First-principles data

## amorphous InGaZnO4 cooled from the melt at 3 K/ps, Ga atom (bonded to 4 O; to 5 O without the defect; 2.44 Å from the defect) at interstitial H (charge -1; as a hydroxyl; nearest metals Ga at 2.4 Å, Ga at 2.4 Å, Zn at 2.5 Å, In at 3.1 Å and In at 3.2 Å)
r2SCAN meta-GGA results
remark: not checked against measurements; a learned potential made the glass; metals trap two of the electrons, and in HSE06 such forms are almost never as stable as charge +1; includes a lasting rearrangement of the glass; without the cell's charged background, about 0.2 eV higher per unit of positive charge; with the core hole its sign may differ
initial-state Ga 1s core-level shift (CLS) from the mean Ga binding energy in the defect-free film: 0.38 eV
ΔE_B(Ga 1s, initial state) with respect to the same site in the defect-free cell: 0.15 eV